Within CCSD(T)//ωB97X-D3(BJ), the gas-phase dissociative electron attachment e⁻ + InMe2Br → InMe2⁻ + Br (remark: not checked against measurements) is found to have a minimum energy thermochemically required for the reaction at 0 K of 2.48 eV.
Within r2SCAN+rVV10, ZnCl2 on hydroxylated β-Ga2O3(010) with 5.8 nm⁻² terminal and 5.8 nm⁻² bridging OH (molecularly adsorbed at 0.73 per nm²) (remark: partly dissociated, with a bond stretched by over 18%) is found to have an adsorbate charge state from Bader charge analysis (net charge, electron gain negative) of -0.05 e and a vacuum level shift ΔE_vac due to adsorption of 1.21 eV.
Within PBEsol on HSE06 geometries, the model's 7 O atoms bonded to two Zn, one Ga and one In in the amorphous InGaZnO4 in a stack of amorphous InGaZnO4 capped with amorphous SiO2 (remark: atoms' shifts narrowly missed their lab check; one small model of the interface) is found to have a site-averaged O 1s XPS binding energy shift from the mean peak position inside the amorphous InGaZnO4 (initial-state approximation) of 0.32 eV, an initial-state O 1s XPS shift (minimum, referenced to the average peak position inside the amorphous InGaZnO4 film) of -0.17 eV and a maximum initial-state O 1s core-level shift relative to the mean line inside the amorphous InGaZnO4 of 0.86 eV.
MoCl3 adsorbed on Mo/Si-terminated tetragonal MoSi2(110) was studied in r2SCAN+rVV10//rev-vdW-DF2 (remark: the same calculation in rev-vdW-DF2 missed its lab check), where its adsorbate binding energy (negative = attractive) equals -4.80 eV and its formation energy E_f with respect to solid molybdenum and gaseous HCl and H2 equals -4.11 eV.
Within r2SCAN+rVV10, the reconstructed fluorinated rutile TiO2(110) surface with terminal and bridging F, after adsorption of 0.9 HF/nm² (A = 1.15 nm² per surface cell) (remark: sensitive to the slab's thickness) is found to have a mean Bader charge of added F bonded to 1 Ti of -0.57 e and an average F–Ti distance for added F with 1 bonded Ti neighbours of 1.753 angstrom.
dissociative ionization of gas-phase RuCl3Br by electron impact to give RuCl3⁺ + Br + 2e⁻ was studied in r2SCAN-D4//ωB97X-D3(BJ) (remark: not checked against measurements; a ground state's spin is unsure), where its minimum energy thermochemically required for the reaction at 0 K equals 11.41 eV.
Within PBEsol ΔSCF on r2SCAN+rVV10 geometries, an Al atom (in C2H6Al; bonded to 2 C, and to 2 F of the surface) of reacted AlMe2Cl (split into C2H6Al (on Al and F) and Cl (on Al)) on AlN(0001) with 0.75 F per top-layer Al atom (θ = 1.00 nm⁻²) (remark: its lab check passed, but had no case like this; the slab has an unscreened polarization field; the slab's own field lowers the top's lines by roughly 0.55 eV against the substrate's; other products may be lower) is found to have an Al 2p3/2 CLS relative to the substrate component of 1.42 eV.
Within r²SCAN, SiGe:Sb (F-43m, N_Sb = 2.2×10²⁰ cm⁻³, 0.926% of Ge sites) (ordered alloy, periodically repeated neutral dopants, lattice constants fixed at the undoped r2SCAN values) (remark: not checked against measurements) is found to have a shift of the Fermi level relative to the conduction band edge due to spin-orbit coupling (rigid-band undoped host, same electron count) of 0.001 eV.
Within RPBE//rev-vdW-DF2, SiH2OC(CF3)(CHC(CF3)(O)) adsorbed on Ru(0001) (remark: the same calculation in rev-vdW-DF2 missed its lab check) is found to have a formation energy referenced to gas-phase H2O, CH4, SiH4, HF and H2 of 9.80 eV.
Within r2SCAN+rVV10, the reaction CH3* + H* → CH4(g) (recombinative desorption) at two bonded surface atoms (Ga-CH3 and N-H) on otherwise clean GaN(10-10), with one Al atom in the nearest like top site that isn't bonded to the site (lateral cell area of 1.32 nm²) (remark: this method missed its lab check on barriers) is found to have an energy barrier of 2.40 eV and a reverse activation barrier measured from the adsorbed final state of 1.00 eV.
the transition state of the gas-phase abstraction Ru(chd)(CO)3 + OH → Ru(cyclo[CH2CHCHCHCHCH])(CO)3 + H2O (doublet path; chd: 1,3-cyclohexadiene) was studied in ωB97X-D3(BJ), where its bond-breaking C···H distance equals 1.17 angstrom, its Mayer bond order for the C-H bond being cleaved equals 0.76, its interatomic distance R(O-H) of the incipient bond equals 1.46 angstrom and its Mayer bond index for the forming O-H bond equals 0.28.
Within LAK on r2SCAN geometries, an O atom (bonded to 2 In and 2 Zn at 1.99 to 2.18 Å) in amorphous InGaZnO4 with a low mass density of 4.75 g cm⁻³ (undefected host, quenched structure no. 7) (remark: such values missed their lab check; a learned potential made the glass) is found to have a ¹⁷O NMR quadrupolar coupling parameter C_Q of 2.56 MHz.
Within optB88-vdW//rev-vdW-DF2, SiF4 adsorbed on Ni/Si-terminated NiSi(010) (axes b < a < c) (remark: the same calculation in rev-vdW-DF2 missed its lab check) is found to have an adsorbate binding energy (negative = attractive) of -0.27 eV and a formation energy relative to HF(g), SiH4(g) and H2(g) of -5.63 eV.
An interstitial carbon atom in β-Si3N4 (P63/m) (spin magnetic moments of 1 and 0 μB in charge states -1 and -2, respectively, metastable in charge state -2) was studied in HISS (remark: one vibration describes it poorly; from an extrapolated curve; such barriers missed their lab check, and real ones can be far lower), where its classical h⁺ capture barrier (CCD curve crossing, q_initial = -2) equals 2.14 eV.
the reaction Mo(CH2CHCH2)Cp(CO)2* → Mo(CH2CHCH2)Cp(CO)* + CO* on Mo(110) was studied in rev-vdW-DF2 (remark: it probably has a faster way to split), where its transition-state Mo–C bond length for the bond being broken equals 2.74 angstrom, its imaginary frequency of the transition state (magnitude, rigid slab) equals 63 cm⁻¹, its transition-state net Bader charge of the adsorbate equals -2.68 e and its ΔZPE‡ (forward) equals -0.01 eV.
Within r2SCAN+rVV10, polar orthorhombic (Pca21) ZrO2 with Sc on 6.25% of the cation sites and compensating vacancies on 1.56% of the O sites ((111) film at -2% biaxial strain, one quasi-random Zr30Sc2O63 cell, single domain, axis 1 the long one and 3 along the polarization as counted from fluorite) is found to have a clamped-ion contribution to the piezoelectric constant e33 of 0.63 C/m2, an e33, ionic part of -2.52 C/m2 and a C33 at fixed internal atomic coordinates of 440 GPa.
The reaction SiH2Cl2(g) → SiH2Cl* + Cl* (dissociative adsorption) at two neighbouring atoms of a step's edge (bare C and bare C) on H-precovered 4H-SiC(0001) surface with bilayer steps, bare only where the reaction needs open sites (lateral cell area of 2.62 nm²) was studied in r2SCAN+rVV10 (remark: not checked against measurements), where its binding energy before reaction (negative if bound) equals -0.33 eV and its reaction energy with the separated reactants as the zero of energy, to the product equals -1.55 eV.
Within PBE0-D3(BJ)//ωB97X-D3(BJ), the gas-phase dissociative electron attachment e⁻ + NiCl(OH) → NiCl + OH⁻ (remark: not checked against measurements) is found to have a minimum energy thermochemically required for the reaction at 0 K of 2.16 eV.
Tetrakis(dimethylamido)hafnium adsorbed on a full inhibitor layer of aniline (bound by aniline → C6H6N* + H*; 4.5 per nm²), less one molecule per cell, on clean C54-TiSi2(001) surface (slab cell with a surface area of 1.57 nm²) was studied in transition-state theory on r2SCAN+rVV10 (remark: not checked against measurements; other bonds change too; the slab has a lower form; with estimated vibrations), where its molecular desorption activation energy from the local Arrhenius slope at 250 °C equals 0.79 eV, its log10 of the desorption prefactor of the molecularly adsorbed species in s⁻¹ at 250 °C equals 19.1, its log10 of the molecular desorption rate constant in s⁻¹ at 150 °C equals 9.6, its log10 of the molecular desorption rate constant in s⁻¹ at 250 °C equals 11.5 and its log10 of the molecular desorption rate constant in s⁻¹ at 350 °C equals 12.7.
An O atom (bonded to 2 In and 2 Zn; 2.87 Å from the defect) at an O vacancy (charge 0; the missing O was bonded to 2 In and 1 Zn; nearest metals Zn at 1.6 Å, In at 1.9 Å, In at 2.3 Å, Zn at 2.7 Å and Zn at 3.1 Å) in amorphous In-Zn oxide (In:Zn = 1:3) was studied in LAK on r2SCAN geometries (remark: such values missed their lab check; a learned potential made the glass; it may ionize in a larger cell), where its ¹⁷O NMR quadrupolar coupling parameter C_Q equals -2.15 MHz.
the reaction 6 Al(N(CH3)2)3(g) + 1/2 [ScBr3]2(g) → Al3Sc(s) + 3 AlBr(g) + 18 CH3NCH2(g) + 9 H2(g) was studied in rev-vdW-DF2 (remark: this method missed its lab check, putting depositions too far uphill), where its ΔEel for the reaction equals 30.64 eV, its free energy of reaction, ΔGr, at 200 °C and a partial pressure of 1 bar for each gas equals 10.44 eV, its free energy of reaction, ΔGr, at 300 °C and a partial pressure of 1 bar for each gas equals 6.92 eV and its free energy of reaction, ΔGr, at 400 °C and a partial pressure of 1 bar for each gas equals 3.39 eV.
the gas-phase ion-pair formation e⁻ + SnF4(SMe2) → SnF4⁻ + Me2S⁺ + e⁻ was studied in B2GP-PLYP-D3(BJ)//ωB97X-D3(BJ) (remark: not checked against measurements), where its minimum energy thermochemically required for the reaction at 0 K equals 7.09 eV.
Within r2SCAN on PBEsol geometries, Ti80Si20 with an amorphous structure (melt-and-quench method) (remark: a learned potential made the glass) is found to have an approximate Ti contribution to the projected density of states at the Fermi level of 99 % and an approximate Si contribution to the projected density of states at the Fermi level of 1 %.
HF/H3O⁺-mediated cleavage of the Ta–N bond in aqueous solution (oxidised tantalum nitride surface modelled as a TaO(OH)2-NHTaO(OH)2 cluster) (1 M pre-complexed etchant, +3 explicit H2O, new metal-ligand bond forms first) was studied in LC-ωPBE-D3(BJ)/SMD//B3LYP-D4 (remark: this method missed its lab check; the metal has fewer neighbors than in many solids, so may react far more easily than its film; the metal may hold too few waters; ωB97M-V's barriers on metals are below measured ones; forms with a further bridge, which can be much lower, were left out), where its activation free energy at 25 °C (largest rise from the reactants or any earlier minimum) equals 57.8 kJ/mol and its log10 of the per-bond transition state theory rate in s⁻¹ at 25 °C with 1 M preformed etchant complex equals 2.7.